First-principles data

Sm$_{2}$Mo$_{2}$C$_{3}$ (C2/m, no. 12) was studied in PET-OMat-S (machine-learned potential), where its ΔH$_{f}$ equals -0.3 eV/atom.
MgYZn$_{2}$In (F222, no. 22) was studied in MACE-MPA-0 (machine-learned potential), where its ΔH$_{f}$ equals -0.3 eV/atom.